Formula & Space group & Method & V/N [Å^3/atom] \\
\hline
ZrYB$_4$ & P6/mmm & PET-OMAD-S (machine-learned potential) & 11 \\